First-principles data

| Crystal | Space group | Case | Theory | Remark | Result |
|---|---|---|---|---|---|
| RhRu$_{3}$ | Pm$\bar{3}$m, #221 | - | HSE06 hybrid DFT | doubtful: it includes the strain energy of another functional's geometry | formation energy 0.1 eV atom⁻¹ |
| MgY2SiO6 | R-3 | - | r2SCAN meta-GGA | - | calculated E$_{g}$^dir 5.875 eV |
| PSi | P6$_{3}$/mmc, #194 | - | PET-MAD-S 1.6 (machine-learned potential) | doubtful: it includes the strain energy of another functional's geometry | energy per atom referenced to the R$\bar{3}$m structure 317.5 meV/atom |
| Al$_{2}$Mo | Cmcm, #63 | - | DFT (PBEsol) | doubtful | total EPC strength λ 0.165; electronic MFP λ$_{e}$ (T = 300 K) 9.702 nm |
| HfPtSSe$_{5}$Sn | P1, #1 | - | BEEF-vdW | - | formation energy -0.6 eV atom⁻¹ |
| CdHg$_{4}$Se$_{2}$Te$_{3}$ | Imm2, #44 | +1% biaxial strain in the (010) plane | SOGGA | - | average volume per atom 32 Å³/atom |
| GaHfTa | Fmmm, #69 | - | r2SCAN+SOC | - | average volume per atom 18 Å³/atom |
| Ti3RuCd2 | P4/mmm | - | PET-OMat-S (machine-learned potential) | - | average volume per atom 18 Å³/atom |
| Br$_{3}$Cl$_{3}$LiNa$_{5}$ | P1, #1 | - | DFT (PBEsol) | - | shear modulus (VRH average) 2.68 GPa; Hill Young's modulus E$_{H}$ 7.64 GPa; highest Γ-point phonon frequency of the simulation cell 320.1 cm-1; energy of mixing ΔE$_{mix}$ (reference states: Li$_{2}$ClBr and Na$_{2}$ClBr, both in space group P$\bar{4}$m2) 2.943 meV/atom; Voigt-Reuss-Hill Poisson ratio ν$_{VRH}$ 0.424; isotropic aggregate V$_{P}$ 3.073 km/s |
| ordered Ta$_{0.5}$Nb$_{0.5}$Pd | P4/mmm, #123 | - | DFT (PBEsol) | - | bulk resistivity at room temperature 14 μΩ-cm |
| AuCaP | P6$_{3}$/mmc, #194 | - | HSE06 hybrid DFT | - | calculated electronic band gap 0.0 eV |
| pyrite-type SnO2 | Pa-3 | -0.5% uniaxial strain along [111] | N12 | - | min. optical phonon freq. at Γ (imag. as negative) 90.15 cm-1 |